Calculated properties

Task: estimate the r2SCAN shifted to the HSE06 gap result for Ho2HfS5 (Pnma, No. 62).
Answer: refractive index at 589 nm (along a) 2.96, refractive index at 589 nm (along b) 3.03 and refractive index at 589 nm (along c) 2.97

Q: What does r2SCAN shifted to the HSE06 gap give for potassium lutetium pyrophosphate (KLuP2O7) (P2_1/c, No. 14)?
A: The refractive index at 589 nm (at 10° from a) is 1.57, the refractive index at 589 nm (along b) is 1.59 and the refractive index at 589 nm (nearly perpendicular to the ab plane) is 1.59.

Q: What does r2SCAN+U shifted to the HSE06 gap give for Li3Sr2MoO6 (C2/m, No. 12)?
A: The refractive index at 589 nm (at 33° from c) is 2.00, the refractive index at 589 nm (at 56° from a) is 2.04 and the refractive index at 589 nm (at 28° from b) is 2.07.

Task: estimate the r2SCAN shifted to the HSE06 gap result for NaGaCl2F2 (Cmcm).
Answer: refractive index at 589 nm (along a) 1.64, refractive index at 589 nm (along b) 1.58 and refractive index at 589 nm (along c) 1.51

Q: What does r2SCAN shifted to the HSE06 gap give for Sm3DyO6 (R-3, No. 148)?
A: The refractive index at 589 nm (across c) is 1.95 and the refractive index at 589 nm (along c) is 1.96.

Q: What does r2SCAN+rVV10 shifted to the HSE06 gap give for C7H7ClN2S (P-1)?
A: The refractive index at 589 nm (at 47° from b) is 1.66, the refractive index at 589 nm (at 43° from b) is 1.92 and the refractive index at 589 nm (at 36° from c) is 2.06.

Task: estimate the r2SCAN+U shifted to the HSE06 gap result for cobalt(II) niobate (CoNb2O6) (Pbcn, No. 60).
Answer: refractive index at 589 nm (along a) 2.40, refractive index at 589 nm (along b) 2.30 and refractive index at 589 nm (along c) 2.41

Task: estimate the r2SCAN shifted to the HSE06 gap result for M'-dysprosium orthotantalate.
Answer: refractive index at 589 nm (at 15° from c) 2.02, refractive index at 589 nm (along b) 2.05 and refractive index at 589 nm (at 21° from a) 2.14